Simulation summary

At the PBE0-D3(BJ) level, the gas-phase reaction WF5Br → WF5 + Br shows a d(W-Br) to the leaving ligand in the reactant of 2.411 Å, a sum of Wiberg-Mayer bond orders to the leaving ligand of 1.05, a relaxed force constant of the cleaved bond, before cleavage of 241 N/m, a sum of Bader atomic charges over the leaving ligand in the reactant of -0.38 e and an electronic bond dissociation energy without fragment relaxation of 378 kJ mol⁻¹.